DFT results

Formula	Symmetry	Case	Theory	Remark	Result
the gas-phase dissociative electron attachment e⁻ + Zn(allyl)Cl → Zn(allyl) + Cl⁻	-	-	ωB97M-V//ωB97X-D3(BJ)	not checked against measurements	thermochemical onset at 0 K 0.99 eV
a free-standing (100) film of 5 cation layers cut from antipolar orthorhombic (Pbca) ZrO2	-	indexed on a 10.1 × 5.3 × 5.1 Å cell, bare	one-shot HSE06 on r2SCAN+rVV10 orbitals and geometries	not checked against measurements; it may have no barrier to the lower form; only metastable; the k-mesh can miss a band edge	IE (higher-E_vac face) 8.13 eV; ionisation energy on the lower-vacuum-level side 8.06 eV; electron affinity E_ea of the termination with the higher vacuum energy 3.15 eV; depth of the conduction band minimum below the lower of the two surface vacuum levels 3.08 eV; theoretical electronic band gap (counting any surface states) 4.98 eV
gaseous HfMe(NMe2)2	-	name: bis(dimethylamido)(methyl)hafnium	binary-encounter-Bethe (BEB) theory on Hartree-Fock orbitals with an ωB97M-V threshold	not checked against measurements; Hartree-Fock's electronic state may differ from DFT's	total electron ionization (EI) cross-section maximum 23.6 Å²; electron energy at which the ionization cross section peaks 72 eV
layered hexagonal (held flat) AlN with In on 16.7% of the cation sites	-	clamped to the wurtzite phase's (0001) plane at -1% biaxial strain, one quasi-random Al40In8N48 cell	LDA	the same calculation in HSE06 missed its lab check	theoretical electronic band gap (counting any defect levels) 2.68 eV
Cu2O(100) with 5.6 bridging OH per nm² (a model of copper's native oxide)	-	reaction O-H* + Ru(EtCp)(dmpd) → O-Ru(dmpd)* + EtCpH (Ru(EtCp)(dmpd) = (2,4-dimethylpentadienyl)(ethylcyclopentadienyl)ruthenium), 1.43 nm² cell	rev-vdW-DF2//r2SCAN+rVV10	not checked against measurements	reaction energy from the separated reactants to the adsorbed products 0.35 eV; overall energy change of reaction from isolated reactants to isolated products 1.49 eV; energy of the separated products relative to the separated reactants, with surface annealing 1.17 eV; desorption energy of the gaseous by-product 1.14 eV
a shorted capacitor of wurtzite Al0.67Sc0.33N (0001) between Al(111) electrodes	-	8 cation planes thick, ordered alloy with zigzag chains of the rarer cation, fcc Al strained to fit the film, abrupt single-domain model, with 1/3 O added for each outermost cation at its top interface, polarized toward the top interface	PBEsol with a finer k-mesh on r2SCAN+rVV10 geometries	the same calculation in HSE06 missed its lab check; an electrode reconstructed	n-type SBH (polarization away from the interface) 0.67 eV; Schottky barrier for electrons Φ_Bn (P toward the contact) 0.57 eV; p-type Schottky barrier with polarisation pointing away from the interface 2.14 eV; Φ_p (P pointing toward the interface) 2.24 eV
isolated neutral Ar–Mo atom pair	-	lowest electronic state found, head-on collision, by centre-of-mass energy	scalar-relativistic PBE0	not checked against measurements	minimum internuclear distance at a collision energy of 1 eV 2.353 angstrom; minimum internuclear distance at a collision energy of 3 eV 2.022 angstrom; minimum internuclear distance at a collision energy of 10 eV 1.654 angstrom; minimum internuclear distance at a collision energy of 30 eV 1.360 angstrom; minimum internuclear distance at a collision energy of 100 eV 1.051 angstrom; minimum internuclear distance at a collision energy of 300 eV 0.807 angstrom
the gas-phase dissociative electron attachment e⁻ + AlMe(NMe2)2 → AlMe(NMe2)⁻ + NMe2	-	-	B2GP-PLYP-D3(BJ)//ωB97X-D3(BJ)	not checked against measurements	thermochemical onset at 0 K 3.01 eV
wurtzite-phase Al₀.₆₇Sc₀.₃₃N(0001) layer between two platinum (111) contacts held at the same potential	-	6 cation planes thick, ordered alloy with zigzag chains of the rarer cation, fcc Pt strained to fit the film, abrupt single-domain model	TASK on r2SCAN+rVV10 geometries	the same calculation in r2SCAN+rVV10 missed its lab check; the film is so thin that its interfaces distort its middle; includes any change in the interface's bonding	change in electron Schottky barrier height on polarization reversal (P away from minus toward the electrode) -0.22 eV
organosilicate glass (SiCOH) with two methyl groups to three Si (modelled as Si27C18O45H54)	-	reaction Si-O + H2 → Si-H + H-O of one molecule with one Si-O bond, at one 1.63 Å bond picked for a low product, with the attacked Si bonded to 3 O and 1 C, and the leaving O to 2 Si at an angle of 140° to the bond, before the molecule comes	r2SCAN+rVV10	the glass is a bond-switching model	atoms-in-molecules (AIM) charge on the Si undergoing attack 3.15 e; Bader charge on the leaving O atom -1.65 e
PF₂⁻ + Cl dissociation channel of electron attachment to an isolated PF₂Cl molecule	-	-	r2SCAN-D4//ωB97X-D3(BJ)	not checked against measurements	thermochemical onset at 0 K 3.10 eV
BH₃ adsorbed on the Co (0001) facet	-	-	rev-vdW-DF2	-	ΔZPVE on adsorption 0.04 eV; net Bader charge of the adsorbate -0.38 e; work function change upon adsorption at one adsorbate per 0.85 nm² -0.16 eV; harmonic ν_max of the adsorbate 2010 cm-1
interstitial Ti in amorphous Ta₃₆Si₁₄N₅₀	-	relaxed from the largest voids, mean over sites	PBEsol on r2SCAN geometries	not checked against measurements; a learned potential made the glass; the glass settled further at some sites	E_sol (ref. bulk Ti) -1.92 eV
La- and Ta-codoped o-HfO₂ (Pca2₁), La at 6.25% and Ta at 6.25% of the cation sublattice	-	(001) film at +2% biaxial strain, one quasi-random Hf28La2Ta2O64 cell	LDA	not checked against measurements	tr(ε^S)/3 (static, relative) 25.4; out-of-plane static dielectric constant at fixed strain 24.6; mean optical dielectric constant 5.22; ε_a at fixed strain (static, long axis) 22.0; b-axis static k value at fixed strain 29.6; clamped static relative permittivity along the polar axis c 24.6
OSiO* → SiO* + O* on the Al-terminated RuAl(100) surface	-	-	RPBE//rev-vdW-DF2	-	E_TS − E_IS, with the adsorbed reactant as initial state 1.42 eV
cadmoselite (cadmium(II) selenide)	-	W atom occupying a Cd lattice site	DD-RSH-CAM	-	closest tungsten–selenium distance, charge state +2 2.44 angstrom; magnitude of the W displacement from its lattice site for defect charge +2 0.02 angstrom; closest tungsten–selenium distance, charge state +1 2.50 angstrom; magnitude of the W displacement from its lattice site for defect charge +1 0.13 angstrom
amorphous HfO₂ with 6.7 OH per 100 Å² of surface	-	reaction O-H* + HfCp2Cl2 → O-Hf(C5H5)Cl2* + CpH (HfCp2Cl2 = dichlorobis(cyclopentadienyl)hafnium) at a full inhibitor layer of butanethiol (bound by BuSH + OH* → C4H9S* + H2O; 3.3 per nm²), less one molecule per cell,, 1.19 nm² cell, gas at 10 Pa	transition-state theory on r2SCAN+rVV10	not checked against measurements; from a constrained structure, not a true saddle; one patch of a glass that a learned potential made; with estimated vibrations	log10 of the first-order pre-exponential factor for reaction of the adsorbed species in s⁻¹ at 250 °C 11.6; lg(k/s⁻¹) for the reaction starting from the adsorbed state, 250 °C 0.4
isolated neutral Ti–Cu atom pair	-	lowest electronic state found, relative to the separate atoms	scalar-relativistic Hartree-Fock	not checked against measurements	potential energy of interaction with the atoms 1.1 Å apart 49.10 eV; potential energy of interaction with the atoms 1.2 Å apart 32.11 eV; potential energy of interaction with the atoms 1.3 Å apart 21.58 eV; potential energy of interaction with the atoms 1.4 Å apart 14.96 eV; potential energy of interaction with the atoms 1.5 Å apart 10.54 eV; potential energy of interaction with the atoms 1.6 Å apart 7.513 eV
molybdenum monophosphide (MoP)	P6̄m2	isolated [0001] nanowire with a diameter of 0.59 nm, made, 6 atoms per repeat, as Mo3P3, 300 K, current along the wire	PBEsol on rescaled r2SCAN geometries	not checked against measurements; very sensitive to the Fermi level	ballistic conductance G_b 1.06 G₀; ballistic electrical conductance divided by cross-section area 0.305 ×10¹⁵ S/m²; (G_bal/A)/(G_bal/A)_bulk 0.402; conductivity relative to bulk at the same constant relaxation time 0.495
glassy InGaZnO₄	-	In atom (bonded to 4 O and 1 H; to 4 O without the defect; 1.81 Å from the defect) at an O vacancy holding one H (charge -1; as H on metal; the missing O was bonded to 3 In and 1 Ga; nearest metals In at 1.6 Å, In at 1.8 Å, In at 2.2 Å, Zn at 3.5 Å and Ga at 3.6 Å)	LAK on r2SCAN geometries	such values missed their lab check, which had only other elements; a learned potential made the glass; metals trap two of the electrons, and in HSE06 such forms are almost never as stable as charge +1	quadrupole coupling constant C_Q of ¹¹⁵In -188 MHz
diamond cubic Si	Fd-3m	Zn on Si's site next to interstitial Cu, charge +1, spin 1, about C3v symmetry, nucleus: Si with 4 Si at 2.35 to 2.38 Å and 1 Cu at 2.55 Å, 2.35 Å from the atom with the most spin, mean of 3 alike	DD-PBE0 on HSE06 geometries	the ground state is unsure; probably depends on the cell's size; the isotropic part lacks core polarization	²⁹Si Fermi contact term 3.83 MHz; ²⁹Si anisotropic HFCC A_aniso (A∥ = A_iso + 2A_aniso) -0.95 MHz
bare Cu(111) surface	-	pyrrole adsorbed, 0.88 nm² cell, gas at 10 Pa	transition-state theory on rev-vdW-DF2//r2SCAN+rVV10	this method missed its lab check on desorption	log10 of the fractional coverage of physisorbed or chemisorbed intact molecules in equilibrium with the gas at 250 °C, not counting reactions -6.3
the reaction SiI2CH3* → SiICH3* + I* on Si-terminated TaSi2(10-12)	-	-	optB88-vdW//rev-vdW-DF2	the same calculation in rev-vdW-DF2 missed its lab check	E_TS − E_IS, with the adsorbed reactant as initial state 0.11 eV
gaseous Al(NEtMe)3⁺	-	doublet, cation of: tris(ethylmethylamido)aluminium	ωB97X-D3(BJ)	-	Al Hirshfeld charge 0.61 e; least positive Hirshfeld charge on one ethylmethylamido ligand -0.07 e; most positive Hirshfeld charge on one ethylmethylamido ligand 0.51 e; Hirshfeld ρ_s(Al) 0.03; lowest Hirshfeld spin population on one ethylmethylamido ligand 0.01; highest Hirshfeld spin population on one ethylmethylamido ligand 0.94